| Formula | Symmetry | System | observed | Functional | Remark | Result |
|---|---|---|---|---|---|---|
| RbK2LuBr6 | R3 | - | - | HSE06 | - | calculated lowest direct band-gap energy E_dir 5.739 eV |
| Eu1 I1 O4 Sb2 | P4/mmm, tetragonal | - | - | r2SCAN | - | frequency of the lowest Γ-point optical mode (negative values denote imaginary frequencies) 51.54 cm^-1 |
| Ba1 Cu1 La1 O4 | I4mm, tetragonal | +3% biaxial strain in the (001) plane | - | LAK | - | average DOS within approximately ±0.2 eV of the Fermi level 0.226 states/eV per atom |
| Cs2 Nb1 Rb1 Se3 Te1 | Cm, monoclinic | - | - | vdW-DF3-opt2 | - | formation energy from the elements -1.07 eV/atom |
| Au1 Cu1 Ir1 Ti1 | Pmmm, orthorhombic | - | - | PBEsol | - | bulk modulus B 217 GPa |
| pyrite-type PtSb2 | Pa-3, cubic | - | band gap 0.1 eV (indirect, approximate, optical absorption) | HISS | doubtful | calculated E_gap 0.28 eV |
| Mg2ZnN2 | C2/m | - | - | PBEsol | - | cell volume per atom 13.2 Å³/atom |
| Ga4PBiSb2 | R3m | - | - | r2SCAN | - | average DOS within approximately ±0.2 eV of the Fermi level 0.055 states/eV per atom |
| H4 I3 N1 Sn1 | R3, rhombohedral | - | - | rVV10 | - | directionally averaged hole effective mass (harmonic mean) 0.493 m_0 |
| Cu1 Pd3 W2 | Pmm2, orthorhombic | on the lattice of W2PtPd3 | - | PET-MAD-S 1.6 (machine-learned potential) | without LO-TO splitting | highest phonon wavenumber at q = 0 (without LO–TO splitting) 206 cm^-1 |
| LiScAlBiO6 | R3 | - | - | WC | - | directionally averaged hole effective mass (harmonic mean) 3.643 m_0; excess enthalpy over a mechanical mixture of R3 LiSc2BiO6 and R3 LiAl2BiO6 17.17 meV/atom |
| Ca1 Si1 Sr1 | F-43m, cubic | - | - | r2SCAN | - | directionally averaged hole effective mass (harmonic mean) 0.640 m_0 |
| Ge1 Pd1 Ti1 | Pnma, orthorhombic | - | - | MS2 | - | average DOS within approximately ±0.4 eV of the Fermi level 0.438 states/eV per atom |
| Ag1 Au2 Cl6 K3 | C2/m, monoclinic | - | - | PBEsol+D3(BJ) | doubtful: it includes the strain energy of another functional's geometry | excess enthalpy over a mechanical mixture of C2/m KAuCl2 and C2/m KAgCl2 -0.932 meV/atom |
| Mg2 S1 Se4 Te1 Zn4 | P1, triclinic | - | - | PET-OMAD-S+D3(BJ) (machine-learned potential) | - | formation energy from the elements -0.78 eV/atom |
| Zr5W | C2/m | on the lattice of Ta5W | - | r2SCAN | without LO-TO splitting | highest phonon wavenumber at q = 0 (without LO–TO splitting) 232 cm^-1 |
| Cl1 Eu1 O1 | R-3m, rhombohedral | - | - | r2SCAN | without LO-TO splitting | highest phonon wavenumber at q = 0 (without LO–TO splitting) 440 cm^-1 |
| Cs2 H4 Mg1 | I4/mmm, tetragonal | -0.8% uniaxial strain along [100] | - | PBEsol | - | frequency of the lowest Γ-point optical mode (negative values denote imaginary frequencies) 62.58 cm^-1 |
| La1 Pd1 Sb1 | F-43m, cubic | - | - | r2SCAN | without LO-TO splitting | highest phonon wavenumber at q = 0 (without LO–TO splitting) 143 cm^-1 |
| Nb1 S2 Te2 W1 | Cm, monoclinic | - | - | r2SCAN+rVV10 | - | a 5.945 Å; length of lattice vector b 3.432 Å; cell length c 13.44 Å; calculated density 7.298 g cm⁻³; average nearest-neighbor distance ⟨dNN⟩ 2.552 Å; average bond length from Te to its 3 closest atoms 2.756 Å |
| Ca2 Ge1 Se4 Sn1 | P2/m, monoclinic | - | - | HSE06 | - | cell volume per atom 25.9 Å³/atom |
| O3 Sr1 Ti1 | P21/m, monoclinic | - | O3 Sr1 Ti1 (perovskite, Pm-3m): static permittivity 300 (298 K) | PBEsol | - | ε(0) 10.1 |
| Be1 Se1 Te1 Zn1 | P3m1, trigonal | at 1 GPa | - | LDA | - | calculated E_gap 1.38 eV |
| Ta3Mn3Ir3Al2Tl | Imm2 | - | - | TM | doubtful: it includes the strain energy of another functional's geometry | formation energy from the elements -0.36 eV/atom |